Relaxed structures from a DFT study of cyclo[CH2CH2CH2CH2CH2] adsorbed on Al/Cu-terminated η2-CuAl(001) (axes b < c < a)

They can include metastable forms and reference structures, such as a clean host or a free molecule. Learned potentials proposed many of the starting structures, and made any amorphous part.

A slab (Al60C5Cu55H10), relaxed in rev-vdW-DF2 with the first 80 atoms held:
130
Lattice="11.861 0 0 -5.7262 10.3872 0 0 0 30" pbc="T T F"
Al 3.222 1.439 6
Cu 5.719 1.651 6.026
Al -0.295 3.516 6
Cu 2.202 3.728 6.026
Al 8.048 5.594 6
Cu -1.315 5.806 6.026
Al 4.531 7.671 6
Cu 7.028 7.883 6.026
Al 1.013 9.749 6
Cu 3.511 9.961 6.026
Al 8.217 1.863 6.053
Al 4.699 3.94 6.053
Al 1.182 6.018 6.053
Al -2.335 8.095 6.053
Al 6.008 10.173 6.053
Cu 1.074 1.818 7.314
Cu 9.417 3.895 7.314
Cu 5.9 5.973 7.314
Cu 2.382 8.05 7.314
Cu -1.135 10.128 7.314
Cu 10.333 1.429 7.399
Cu 6.815 3.507 7.399
Cu 3.298 5.584 7.399
Cu -0.219 7.662 7.399
Cu -3.737 9.739 7.399
Al 5.745 1.694 8.638
Al 2.228 3.772 8.638
Al -1.29 5.849 8.638
Al 7.054 7.926 8.638
Al 3.536 10.004 8.638
Al 2.954 0.985 8.86
Al -0.563 3.063 8.86
Al 7.78 5.14 8.86
Al 4.263 7.217 8.86
Al 0.745 9.295 8.86
Al 0.163 0.276 9.083
Al 8.507 2.353 9.083
Al 4.989 4.431 9.083
Al 1.472 6.508 9.083
Al -2.046 8.586 9.083
Cu 7.436 0.541 10.321
Cu 3.919 2.618 10.321
Cu 0.401 4.696 10.321
Cu -3.116 6.773 10.321
Cu 5.227 8.851 10.321
Cu 4.834 0.152 10.406
Cu 1.317 2.229 10.406
Cu -2.201 4.307 10.406
Cu 6.143 6.384 10.406
Cu 2.625 8.462 10.406
Al 9.552 0.107 11.668
Cu 0.189 0.319 11.694
Al 2.686 0.531 11.72
Al 6.035 2.185 11.668
Cu 8.532 2.397 11.694
Al -0.832 2.608 11.72
Al 2.517 4.262 11.668
Cu 5.015 4.474 11.694
Al 7.512 4.686 11.72
Al -1 6.34 11.668
Cu 1.497 6.551 11.694
Al 3.995 6.763 11.72
Al -4.518 8.417 11.668
Cu -2.02 8.629 11.694
Al 0.477 8.841 11.72
Cu 7.404 0.486 12.982
Cu 3.886 2.564 12.982
Cu 0.369 4.641 12.982
Cu -3.148 6.718 12.982
Cu 5.195 8.796 12.982
Cu 4.802 0.097 13.067
Cu 1.284 2.175 13.067
Cu -2.233 4.252 13.067
Cu 6.111 6.33 13.067
Cu 2.593 8.407 13.067
Al 0.214 0.362 14.305
Al 8.557 2.44 14.305
Al 5.04 4.517 14.305
Al 1.523 6.595 14.305
Al -1.995 8.672 14.305
Al 5.787 1.767 14.524
Al 2.266 3.838 14.536
Al -1.252 5.912 14.54
Al 7.092 7.993 14.535
Al 3.575 10.069 14.535
Al 2.986 1.039 14.759
Al -0.53 3.115 14.758
Al 7.809 5.196 14.76
Al 4.296 7.271 14.762
Al 0.777 9.35 14.762
Cu 10.252 1.296 16.077
Cu 6.735 3.371 16.076
Cu 3.218 5.451 16.075
Cu -0.3 7.529 16.076
Cu -3.818 9.605 16.074
Cu 7.697 0.983 16.178
Cu 4.177 3.063 16.179
Cu 0.664 5.143 16.185
Cu -2.855 7.218 16.184
Cu 5.488 9.295 16.185
Al 0.588 1.002 17.126
Al 8.938 3.085 17.12
Al 5.416 5.155 17.124
Al 1.9 7.237 17.124
Al -1.621 9.308 17.132
Cu 3.046 1.148 17.267
Al 5.513 1.309 17.289
Cu -0.463 3.228 17.264
Al 2.006 3.393 17.317
Cu 7.874 5.306 17.269
Al -1.515 5.47 17.321
Cu 4.358 7.381 17.271
Al 6.829 7.548 17.315
Cu 0.84 9.459 17.274
Al 3.311 9.627 17.316
H 8.46 2.275 19.307
H 5.796 2.238 19.624
H 7.168 4.123 20.291
H 6.301 0.06 20.352
H 8.679 0.157 20.408
C 8.48 2.351 20.419
C 6.107 2.222 20.691
H 9.46 2.77 20.691
C 7.283 3.191 20.867
C 8.21 0.957 21.004
C 6.664 0.826 21.056
H 5.213 2.5 21.269
H 7.398 3.468 21.929
H 8.638 0.893 22.017
H 6.332 0.518 22.058

A slab (Al60C5Cu55H10), relaxed in rev-vdW-DF2 with the first 80 atoms held:
130
Lattice="11.861 0 0 -5.7262 10.3872 0 0 0 30" pbc="T T F"
Al 3.222 1.439 6
Cu 5.719 1.651 6.026
Al -0.295 3.516 6
Cu 2.202 3.728 6.026
Al 8.048 5.594 6
Cu -1.315 5.806 6.026
Al 4.531 7.671 6
Cu 7.028 7.883 6.026
Al 1.013 9.749 6
Cu 3.511 9.961 6.026
Al 8.217 1.863 6.053
Al 4.699 3.94 6.053
Al 1.182 6.018 6.053
Al -2.335 8.095 6.053
Al 6.008 10.173 6.053
Cu 1.074 1.818 7.314
Cu 9.417 3.895 7.314
Cu 5.9 5.973 7.314
Cu 2.382 8.05 7.314
Cu -1.135 10.128 7.314
Cu 10.333 1.429 7.399
Cu 6.815 3.507 7.399
Cu 3.298 5.584 7.399
Cu -0.219 7.662 7.399
Cu -3.737 9.739 7.399
Al 5.745 1.694 8.638
Al 2.228 3.772 8.638
Al -1.29 5.849 8.638
Al 7.054 7.926 8.638
Al 3.536 10.004 8.638
Al 2.954 0.985 8.86
Al -0.563 3.063 8.86
Al 7.78 5.14 8.86
Al 4.263 7.217 8.86
Al 0.745 9.295 8.86
Al 0.163 0.276 9.083
Al 8.507 2.353 9.083
Al 4.989 4.431 9.083
Al 1.472 6.508 9.083
Al -2.046 8.586 9.083
Cu 7.436 0.541 10.321
Cu 3.919 2.618 10.321
Cu 0.401 4.696 10.321
Cu -3.116 6.773 10.321
Cu 5.227 8.851 10.321
Cu 4.834 0.152 10.406
Cu 1.317 2.229 10.406
Cu -2.201 4.307 10.406
Cu 6.143 6.384 10.406
Cu 2.625 8.462 10.406
Al 9.552 0.107 11.668
Cu 0.189 0.319 11.694
Al 2.686 0.531 11.72
Al 6.035 2.185 11.668
Cu 8.532 2.397 11.694
Al -0.832 2.608 11.72
Al 2.517 4.262 11.668
Cu 5.015 4.474 11.694
Al 7.512 4.686 11.72
Al -1 6.34 11.668
Cu 1.497 6.551 11.694
Al 3.995 6.763 11.72
Al -4.518 8.417 11.668
Cu -2.02 8.629 11.694
Al 0.477 8.841 11.72
Cu 7.404 0.486 12.982
Cu 3.886 2.564 12.982
Cu 0.369 4.641 12.982
Cu -3.148 6.718 12.982
Cu 5.195 8.796 12.982
Cu 4.802 0.097 13.067
Cu 1.284 2.175 13.067
Cu -2.233 4.252 13.067
Cu 6.111 6.33 13.067
Cu 2.593 8.407 13.067
Al 0.214 0.362 14.305
Al 8.557 2.44 14.305
Al 5.04 4.517 14.305
Al 1.523 6.595 14.305
Al -1.995 8.672 14.305
Al 5.784 1.76 14.535
Al 2.269 3.84 14.529
Al -1.251 5.915 14.533
Al 7.093 7.993 14.536
Al 3.575 10.067 14.54
Al 2.986 1.039 14.76
Al -0.53 3.118 14.763
Al 7.813 5.195 14.762
Al 4.297 7.271 14.76
Al 0.776 9.351 14.759
Cu 10.256 1.296 16.076
Cu 6.739 3.372 16.074
Cu 3.219 5.449 16.075
Cu -0.299 7.529 16.072
Cu -3.815 9.605 16.076
Cu 7.7 0.986 16.184
Cu 4.182 3.061 16.181
Cu 0.663 5.139 16.178
Cu -2.852 7.218 16.185
Cu 5.49 9.296 16.187
Al 0.593 1.001 17.129
Al 8.938 3.08 17.125
Al 5.422 5.158 17.114
Al 1.902 7.241 17.11
Al -1.615 9.311 17.126
Cu 3.052 1.148 17.269
Al 5.522 1.318 17.317
Cu -0.464 3.228 17.275
Al 2.005 3.39 17.305
Cu 7.879 5.304 17.271
Al -1.511 5.471 17.314
Cu 4.361 7.381 17.271
Al 6.833 7.549 17.317
Cu 0.843 9.462 17.267
Al 3.314 9.627 17.323
H 0.992 6.497 19.434
H 2.938 4.515 19.55
H 4.055 6.507 19.927
H 0.698 4.258 20.423
C 1.056 6.436 20.543
H 2.439 8.157 20.529
C 2.831 4.816 20.613
C 3.471 6.214 20.818
C 1.339 4.987 20.944
H 0.107 6.835 20.931
C 2.293 7.194 21.042
H 3.315 4.026 21.205
H 4.171 6.223 21.666
H 1.17 4.865 22.027
H 2.175 7.412 22.116

A slab (Al60C5Cu55H10), relaxed in rev-vdW-DF2 with the first 80 atoms held:
130
Lattice="11.861 0 0 -5.7262 10.3872 0 0 0 30" pbc="T T F"
Al 3.222 1.439 6
Cu 5.719 1.651 6.026
Al -0.295 3.516 6
Cu 2.202 3.728 6.026
Al 8.048 5.594 6
Cu -1.315 5.806 6.026
Al 4.531 7.671 6
Cu 7.028 7.883 6.026
Al 1.013 9.749 6
Cu 3.511 9.961 6.026
Al 8.217 1.863 6.053
Al 4.699 3.94 6.053
Al 1.182 6.018 6.053
Al -2.335 8.095 6.053
Al 6.008 10.173 6.053
Cu 1.074 1.818 7.314
Cu 9.417 3.895 7.314
Cu 5.9 5.973 7.314
Cu 2.382 8.05 7.314
Cu -1.135 10.128 7.314
Cu 10.333 1.429 7.399
Cu 6.815 3.507 7.399
Cu 3.298 5.584 7.399
Cu -0.219 7.662 7.399
Cu -3.737 9.739 7.399
Al 5.745 1.694 8.638
Al 2.228 3.772 8.638
Al -1.29 5.849 8.638
Al 7.054 7.926 8.638
Al 3.536 10.004 8.638
Al 2.954 0.985 8.86
Al -0.563 3.063 8.86
Al 7.78 5.14 8.86
Al 4.263 7.217 8.86
Al 0.745 9.295 8.86
Al 0.163 0.276 9.083
Al 8.507 2.353 9.083
Al 4.989 4.431 9.083
Al 1.472 6.508 9.083
Al -2.046 8.586 9.083
Cu 7.436 0.541 10.321
Cu 3.919 2.618 10.321
Cu 0.401 4.696 10.321
Cu -3.116 6.773 10.321
Cu 5.227 8.851 10.321
Cu 4.834 0.152 10.406
Cu 1.317 2.229 10.406
Cu -2.201 4.307 10.406
Cu 6.143 6.384 10.406
Cu 2.625 8.462 10.406
Al 9.552 0.107 11.668
Cu 0.189 0.319 11.694
Al 2.686 0.531 11.72
Al 6.035 2.185 11.668
Cu 8.532 2.397 11.694
Al -0.832 2.608 11.72
Al 2.517 4.262 11.668
Cu 5.015 4.474 11.694
Al 7.512 4.686 11.72
Al -1 6.34 11.668
Cu 1.497 6.551 11.694
Al 3.995 6.763 11.72
Al -4.518 8.417 11.668
Cu -2.02 8.629 11.694
Al 0.477 8.841 11.72
Cu 7.404 0.486 12.982
Cu 3.886 2.564 12.982
Cu 0.369 4.641 12.982
Cu -3.148 6.718 12.982
Cu 5.195 8.796 12.982
Cu 4.802 0.097 13.067
Cu 1.284 2.175 13.067
Cu -2.233 4.252 13.067
Cu 6.111 6.33 13.067
Cu 2.593 8.407 13.067
Al 0.214 0.362 14.305
Al 8.557 2.44 14.305
Al 5.04 4.517 14.305
Al 1.523 6.595 14.305
Al -1.995 8.672 14.305
Al 5.787 1.767 14.523
Al 2.266 3.838 14.535
Al -1.252 5.912 14.539
Al 7.093 7.993 14.534
Al 3.576 10.071 14.532
Al 2.987 1.039 14.762
Al -0.53 3.115 14.759
Al 7.81 5.195 14.76
Al 4.295 7.272 14.762
Al 0.777 9.349 14.758
Cu 10.253 1.295 16.075
Cu 6.736 3.371 16.075
Cu 3.219 5.45 16.075
Cu -0.299 7.528 16.076
Cu -3.817 9.605 16.074
Cu 7.697 0.984 16.18
Cu 4.176 3.063 16.179
Cu 0.663 5.141 16.185
Cu -2.854 7.216 16.184
Cu 5.49 9.293 16.183
Al 0.588 1 17.128
Al 8.936 3.081 17.125
Al 5.417 5.154 17.125
Al 1.901 7.234 17.124
Al -1.623 9.308 17.131
Cu 3.046 1.147 17.273
Al 5.511 1.31 17.287
Cu -0.466 3.226 17.267
Al 2.004 3.392 17.317
Cu 7.875 5.303 17.269
Al -1.515 5.469 17.32
Cu 4.359 7.379 17.272
Al 6.829 7.547 17.315
Cu 0.84 9.458 17.269
Al 3.313 9.622 17.305
H 8.41 2.043 19.32
H 6.136 2.346 19.565
H 0.911 9.995 20.013
H 3.305 10.375 20.324
C 8.133 2.014 20.394
C 6.627 2.329 20.562
C 8.34 0.583 20.946
H 8.776 2.75 20.897
H 6.44 3.319 21.003
C 1.205 10.366 21.014
H 4.979 1.004 21.199
C 6.049 1.173 21.395
H 1.129 9.521 21.714
H 8.779 0.627 21.956
H 6.159 1.39 22.471

A slab (Al60C5Cu55H10), relaxed in rev-vdW-DF2 with the first 80 atoms held:
130
Lattice="11.861 0 0 -5.7262 10.3872 0 0 0 30" pbc="T T F"
Al 3.222 1.439 6
Cu 5.719 1.651 6.026
Al -0.295 3.516 6
Cu 2.202 3.728 6.026
Al 8.048 5.594 6
Cu -1.315 5.806 6.026
Al 4.531 7.671 6
Cu 7.028 7.883 6.026
Al 1.013 9.749 6
Cu 3.511 9.961 6.026
Al 8.217 1.863 6.053
Al 4.699 3.94 6.053
Al 1.182 6.018 6.053
Al -2.335 8.095 6.053
Al 6.008 10.173 6.053
Cu 1.074 1.818 7.314
Cu 9.417 3.895 7.314
Cu 5.9 5.973 7.314
Cu 2.382 8.05 7.314
Cu -1.135 10.128 7.314
Cu 10.333 1.429 7.399
Cu 6.815 3.507 7.399
Cu 3.298 5.584 7.399
Cu -0.219 7.662 7.399
Cu -3.737 9.739 7.399
Al 5.745 1.694 8.638
Al 2.228 3.772 8.638
Al -1.29 5.849 8.638
Al 7.054 7.926 8.638
Al 3.536 10.004 8.638
Al 2.954 0.985 8.86
Al -0.563 3.063 8.86
Al 7.78 5.14 8.86
Al 4.263 7.217 8.86
Al 0.745 9.295 8.86
Al 0.163 0.276 9.083
Al 8.507 2.353 9.083
Al 4.989 4.431 9.083
Al 1.472 6.508 9.083
Al -2.046 8.586 9.083
Cu 7.436 0.541 10.321
Cu 3.919 2.618 10.321
Cu 0.401 4.696 10.321
Cu -3.116 6.773 10.321
Cu 5.227 8.851 10.321
Cu 4.834 0.152 10.406
Cu 1.317 2.229 10.406
Cu -2.201 4.307 10.406
Cu 6.143 6.384 10.406
Cu 2.625 8.462 10.406
Al 9.552 0.107 11.668
Cu 0.189 0.319 11.694
Al 2.686 0.531 11.72
Al 6.035 2.185 11.668
Cu 8.532 2.397 11.694
Al -0.832 2.608 11.72
Al 2.517 4.262 11.668
Cu 5.015 4.474 11.694
Al 7.512 4.686 11.72
Al -1 6.34 11.668
Cu 1.497 6.551 11.694
Al 3.995 6.763 11.72
Al -4.518 8.417 11.668
Cu -2.02 8.629 11.694
Al 0.477 8.841 11.72
Cu 7.404 0.486 12.982
Cu 3.886 2.564 12.982
Cu 0.369 4.641 12.982
Cu -3.148 6.718 12.982
Cu 5.195 8.796 12.982
Cu 4.802 0.097 13.067
Cu 1.284 2.175 13.067
Cu -2.233 4.252 13.067
Cu 6.111 6.33 13.067
Cu 2.593 8.407 13.067
Al 0.214 0.362 14.305
Al 8.557 2.44 14.305
Al 5.04 4.517 14.305
Al 1.523 6.595 14.305
Al -1.995 8.672 14.305
Al 5.786 1.765 14.525
Al 2.266 3.837 14.536
Al -1.251 5.913 14.538
Al 7.093 7.992 14.536
Al 3.576 10.069 14.535
Al 2.988 1.039 14.762
Al -0.53 3.115 14.76
Al 7.811 5.195 14.755
Al 4.295 7.272 14.763
Al 0.776 9.352 14.763
Cu 10.253 1.295 16.077
Cu 6.738 3.372 16.071
Cu 3.22 5.449 16.077
Cu -0.297 7.528 16.075
Cu -3.816 9.605 16.075
Cu 7.698 0.982 16.175
Cu 4.179 3.062 16.18
Cu 0.665 5.14 16.184
Cu -2.852 7.218 16.183
Cu 5.49 9.294 16.184
Al 0.59 1.002 17.126
Al 8.937 3.079 17.126
Al 5.421 5.158 17.119
Al 1.903 7.235 17.124
Al -1.619 9.307 17.129
Cu 3.048 1.148 17.271
Al 5.515 1.305 17.288
Cu -0.464 3.227 17.268
Al 2.006 3.393 17.319
Cu 7.879 5.306 17.261
Al -1.512 5.469 17.318
Cu 4.361 7.381 17.272
Al 6.832 7.549 17.317
Cu 0.844 9.458 17.274
Al 3.314 9.626 17.316
H 8.22 2.277 19.281
H 5.78 3.335 19.518
H 7.813 4.539 20.142
H 7.377 0.355 20.365
C 8.229 2.383 20.391
H 5.185 1.276 20.559
C 6.032 3.309 20.596
H 9.283 2.344 20.702
C 7.51 3.681 20.765
C 7.361 1.26 20.991
C 5.931 1.859 21.12
H 5.343 4 21.103
H 7.724 3.941 21.817
H 7.75 0.972 21.98
H 5.609 1.855 22.172

A slab (Al60C5Cu55H10), relaxed in rev-vdW-DF2 with the first 80 atoms held:
130
Lattice="11.861 0 0 -5.7262 10.3872 0 0 0 30" pbc="T T F"
Al 3.222 1.439 6
Cu 5.719 1.651 6.026
Al -0.295 3.516 6
Cu 2.202 3.728 6.026
Al 8.048 5.594 6
Cu -1.315 5.806 6.026
Al 4.531 7.671 6
Cu 7.028 7.883 6.026
Al 1.013 9.749 6
Cu 3.511 9.961 6.026
Al 8.217 1.863 6.053
Al 4.699 3.94 6.053
Al 1.182 6.018 6.053
Al -2.335 8.095 6.053
Al 6.008 10.173 6.053
Cu 1.074 1.818 7.314
Cu 9.417 3.895 7.314
Cu 5.9 5.973 7.314
Cu 2.382 8.05 7.314
Cu -1.135 10.128 7.314
Cu 10.333 1.429 7.399
Cu 6.815 3.507 7.399
Cu 3.298 5.584 7.399
Cu -0.219 7.662 7.399
Cu -3.737 9.739 7.399
Al 5.745 1.694 8.638
Al 2.228 3.772 8.638
Al -1.29 5.849 8.638
Al 7.054 7.926 8.638
Al 3.536 10.004 8.638
Al 2.954 0.985 8.86
Al -0.563 3.063 8.86
Al 7.78 5.14 8.86
Al 4.263 7.217 8.86
Al 0.745 9.295 8.86
Al 0.163 0.276 9.083
Al 8.507 2.353 9.083
Al 4.989 4.431 9.083
Al 1.472 6.508 9.083
Al -2.046 8.586 9.083
Cu 7.436 0.541 10.321
Cu 3.919 2.618 10.321
Cu 0.401 4.696 10.321
Cu -3.116 6.773 10.321
Cu 5.227 8.851 10.321
Cu 4.834 0.152 10.406
Cu 1.317 2.229 10.406
Cu -2.201 4.307 10.406
Cu 6.143 6.384 10.406
Cu 2.625 8.462 10.406
Al 9.552 0.107 11.668
Cu 0.189 0.319 11.694
Al 2.686 0.531 11.72
Al 6.035 2.185 11.668
Cu 8.532 2.397 11.694
Al -0.832 2.608 11.72
Al 2.517 4.262 11.668
Cu 5.015 4.474 11.694
Al 7.512 4.686 11.72
Al -1 6.34 11.668
Cu 1.497 6.551 11.694
Al 3.995 6.763 11.72
Al -4.518 8.417 11.668
Cu -2.02 8.629 11.694
Al 0.477 8.841 11.72
Cu 7.404 0.486 12.982
Cu 3.886 2.564 12.982
Cu 0.369 4.641 12.982
Cu -3.148 6.718 12.982
Cu 5.195 8.796 12.982
Cu 4.802 0.097 13.067
Cu 1.284 2.175 13.067
Cu -2.233 4.252 13.067
Cu 6.111 6.33 13.067
Cu 2.593 8.407 13.067
Al 0.214 0.362 14.305
Al 8.557 2.44 14.305
Al 5.04 4.517 14.305
Al 1.523 6.595 14.305
Al -1.995 8.672 14.305
Al 5.786 1.764 14.529
Al 2.267 3.837 14.536
Al -1.252 5.913 14.54
Al 7.093 7.993 14.536
Al 3.575 10.069 14.535
Al 2.986 1.039 14.759
Al -0.529 3.116 14.759
Al 7.81 5.195 14.759
Al 4.295 7.273 14.762
Al 0.778 9.351 14.763
Cu 10.254 1.296 16.073
Cu 6.736 3.372 16.076
Cu 3.217 5.452 16.074
Cu -0.299 7.53 16.076
Cu -3.816 9.606 16.075
Cu 7.698 0.985 16.181
Cu 4.18 3.063 16.183
Cu 0.664 5.142 16.185
Cu -2.853 7.219 16.186
Cu 5.489 9.296 16.185
Al 0.59 1.003 17.125
Al 8.939 3.084 17.116
Al 5.418 5.161 17.115
Al 1.901 7.238 17.124
Al -1.618 9.312 17.131
Cu 3.049 1.149 17.267
Al 5.518 1.314 17.305
Cu -0.463 3.229 17.266
Al 2.007 3.394 17.318
Cu 7.876 5.306 17.267
Al -1.513 5.471 17.322
Cu 4.359 7.383 17.271
Al 6.83 7.55 17.317
Cu 0.843 9.462 17.275
Al 3.313 9.629 17.317
H 8.72 2.145 19.446
H 5.993 2.406 19.556
H 6.743 4.556 20.007
H 7.187 0.502 20.452
H 9.065 4.333 20.489
C 8.64 2.168 20.555
C 6.265 2.503 20.629
H 9.556 1.695 20.941
C 6.924 3.886 20.864
C 7.344 1.464 20.966
C 8.44 3.611 21.038
H 5.332 2.362 21.194
H 6.504 4.388 21.748
H 7.359 1.265 22.051
H 8.722 3.682 22.101
